According to r2SCAN, GaP (F-43m) with Si on 6.25% of the P sites (1.5×10²¹ cm⁻³) (periodic array of neutral dopants, at the undoped r2SCAN lattice) (remark: the same calculation in HSE06 missed its lab check) has an effect of spin-orbit interaction on the optical effective mass m*_opt (pure host, rigid bands, equal hole count) of 3 %. At the r2SCAN level, rutile GeO2:H (P42/mnm) with H_O on 1.04% of O sites, 7.5×10²⁰ cm⁻³ (periodically repeated neutral dopants, lattice constants fixed at the undoped r2SCAN values) (remark: the same calculation in HSE06 missed its lab check) shows a change in optical m* on switching on spin-orbit coupling for the pristine host in the rigid-band approximation (RBA) at the same n-type carrier density of 0.0 %. At the r2SCAN on r2SCAN+rVV10 geometries level, 2H-MoS2 (P63/mmc) with 12.5% of the Mo atoms replaced by Ti (2.3×10²¹ cm⁻³) (bulk layered phase, periodic dopants (q = 0), cell fixed to the undoped r2SCAN+rVV10 lattice) (remark: the same calculation in HSE06 missed its lab check) shows an effect of spin-orbit interaction on the optical effective mass m*_opt (pure host, rigid bands, equal hole count) of 3 %.